First-principles data

formula	symmetry	theory	computed E_gap [eV]
ZrCu4Cd	F-43m	SCAN	0.00